First-principles data

ordered In0.5Al0.5N (#156), uniaxial strain ε = +3% along [0001]
functional: DFT (PBEsol)
E_strain: 8.933 meV/atom
uniaxial tensile stress (negative in compression): 7.743 GPa

intermetallic Fe2PtNi9 (#65), uniaxial strain ε = -1.6% along [100]
functional: EAM (force field)
E_strain: 1.944 meV/atom
uniaxial tensile stress (negative in compression): -3.607 GPa

cadmium chloride (#166), (0001) in-plane biaxial strain of +1%
functional: revPBE+D3(BJ)
E_strain: 0.965 meV/atom
direction-averaged in-plane stress σip (positive for tension): 0.624 GPa

intermetallic TiNi2AuZn2 (#99), (100) in-plane biaxial strain of -2.4%
functional: PET-OMAD-S (machine-learned potential)
E_strain: -0.523 meV/atom
direction-averaged in-plane stress σip (positive for tension): 0.049 GPa

Ta2Nb3N5 (P-6m2), +1.6% biaxial strain in the (0001) plane, other dimensions held
functional: PET-OMat-S (machine-learned potential)
E_strain: 13.34 meV/atom
direction-averaged in-plane stress σip (positive for tension): 11.65 GPa

La4S5O (#8), (001) in-plane biaxial strain of -1.2%
functional: SevenNet-0+D3(BJ) (machine-learned potential)
E_strain: 1.455 meV/atom
direction-averaged in-plane stress σip (positive for tension): -0.842 GPa

α-quartz silica (#154), +2% biaxial strain parallel to (0001), zero out-of-plane strain
functional: DFT (PBE)
E_strain: 1.988 meV/atom
direction-averaged in-plane stress σip (positive for tension): 1.456 GPa

ordered Al0.5Ga1.5NP (#156), (0001) in-plane biaxial strain of +2.4%
functional: WC
remark: doubtful: it includes the strain energy of another functional's geometry
E_strain: -3.208 meV/atom